monoclinic ordered Hf<sub>0.5</sub>Ti<sub>0.5</sub>SnO<sub>4</sub> in #12 was studied in SevenNet-l3i5 (machine-learned potential), where its E<sub>form</sub> equals -2.4 eV/atom.
Within PET-MAD-S 1.6 (machine-learned potential), Sr2TiTaO6 in P4/mmm (+0.75% biaxial strain in the (001) plane) is found to have an E(ε) − E(0) of 1.760 meV per atom and an avg. in-plane stress (+ = tension) of 2.942 GPa.
Within PBE, hexagonal SiCO<sub>4</sub> in #186 (remark: doubtful) is found to have a hole conductivity effective mass (directional harmonic mean) of 1.341 m₀.
B2 ScAl in Pm-3m was studied in rev-vdW-DF2, where its V/N equals 19 Å³/atom.